Calculated properties

HSE06 predicts that the oxygen-vacancy–nitrogen complex near the interface of m-HfO2(001) grown on a-SiO2 (located in the monoclinic-phase HfO2, 0.5 Å off interface #2) (remark: one site in one model; not checked against measurements) has a binding energy E_b referenced to an isolated N atom, positive for a bound state, with the defect charge unchanged at 0 of 5.84 eV, a binding energy E_b referenced to an isolated N atom, positive for a bound state, with the defect charge unchanged at -1 of 8.89 eV and a binding energy (positive if bound) relative to a free N atom (Fermi level at the CBM of monoclinic HfO2) of 8.89 eV.